Computed values

| formula | method | remark | result |
|---|---|---|---|
| monoclinic Ba2TiO4 (001) on top of orthorhombic FeSi2 (110) | r²SCAN+rVV10 with HSE06 band edges | - | valence-band offset (Ba2TiO4 minus FeSi2) -3.17 eV; conduction-band offset (Ba2TiO4 minus FeSi2) 0.97 eV |
| V3Ta on amorphous HfO2 | r²SCAN | a learned potential made the glass; this method failed a lab check: effective work function on HfO₂ | eWF 3.740 eV |
| P-3m1 Mg3Sb2(0001) on I-42m Cu2CdSnS4(001) | r²SCAN+rVV10 with HSE06 band edges | - | valence-band offset (Mg3Sb2 minus Cu2CdSnS4) 1.41 eV; conduction-band offset (Mg3Sb2 minus Cu2CdSnS4) 0.85 eV |
| amorphous SiO2/largely crystalline HfO2 with a mixed oxide layer of 50% Ce and 50% Sr | r²SCAN with HSE06's opening | a learned potential made the glass | calculated slab Eg 2.718 eV |
| a-La0.6Y0.4O1.5–GaN interface | r²SCAN with hybrid band edges | a learned potential made the glass; this method failed a lab check: barrier for electrons | conduction band offset (La0.6Y0.4O1.5 relative to GaN) 1.872 eV |
| cubic LuIr2 (100)/tetragonal TiAl3 (112) interface | r²SCAN+rVV10 | - | work of separation W_sep 4.03 J m-2; shortest film–substrate distance 2.41 Å; V_CPD 0.62 eV |
| Pb3Pt on amorphous HfO2 | r²SCAN | a learned potential made the glass | metal work function after separation from the dielectric 3.851 eV; work of adhesion Wad for rigid separation 0.316 J m-2 |
| Pm-3m Ni3Si(110) on Amm2 KNbO3(010) | r²SCAN+rVV10 with HSE06 band edges | this method failed a lab check: a barrier's change between two metals on one substrate | n-type Schottky barrier height -0.10 eV; p-type Schottky barrier height 3.39 eV |